First-principles data

Crystal & Case & Method & Remark & Result \\
\hline
a-HfO$_{2}$ (6.7 OH/nm²) & F atom (bonded to Hf of the surface) of reacted XeF2 (split into Xe (with no bond to the surface) and 2 × F (on Hf)), adsorption density 0.84 nm⁻² & HSE06 ΔSCF on r2SCAN+rVV10 geometries & not checked against measurements; one small patch, and a learned potential made the glass; other products may be lower & ΔBE(F 1s) vs. F bonded to Xe in XeF$_{2}$(g) -3.55 eV \\
hydroxyl-terminated α-Al$_{2}$O$_{3}$(0001) at a bridging OH coverage of 15.3 nm⁻² & F atom (bonded to B; accepting 2 H bonds from O; one of 3 alike) of intact adsorbed BF3, adsorption density 0.73 nm⁻² & HSE06 ΔSCF on r2SCAN+rVV10 geometries & not checked against measurements & ΔBE(F 1s) vs. F bonded to B in BF$_{3}$(g) -4.31 eV \\
α-quartz silica & fluorine-sulfur pair (F$_{\mathrm{i}}$–S$_{\mathrm{O}}$), charge -1, atom: F with 1 Si at 1.68 Å, part of the defect & HSE06 ΔSCF on r2SCAN geometries & such values missed their lab check, which had only other elements & F 1s binding energy minus that of fluorine substituting for oxygen in charge state +1 -6.69 eV \\
clean Ru(0001) & F atom (bonded to W, and to Ru of the surface; F-W 1.99 Å, F-surface Ru 2.25 Å; one of 3 alike) of intact adsorbed WF6, adsorption density 0.99 nm⁻² & r2SCAN ΔSCF on r2SCAN+rVV10 geometries & not checked against measurements & ΔE$_{B}$(F 1s) relative to W-bonded F in WF$_{6}$ gas with the surface's pre-adsorption work function added -4.28 eV; F 1s CLS in the initial-state approximation, relative to F bonded to W in gas-phase WF$_{6}$, after addition of the adsorbate-free slab's work function -1.38 eV; electronic relaxation part of the work-function-corrected fluorine 1s XPS shift vs. F attached to W in WF$_{6}$ vapour (Φ of the adsorbate-free surface added) -2.90 eV \\
clean Mo(110) & F atom (in C4F4; bonded to C, and to Mo of the surface; one of 2 alike) of reacted hexafluorobutadiene (split into C4F4 (on Mo) and 2 × F (on Mo)), adsorption density 0.89 nm⁻² & RPBE ΔSCF on r2SCAN+rVV10 geometries & not checked against measurements; other products may be lower & F 1s XPS chemical shift from F in the 1.31 Å F–C bond of gas-phase C$_{4}$F$_{6}$ (work function of the adsorbate-free surface added) -4.90 eV \\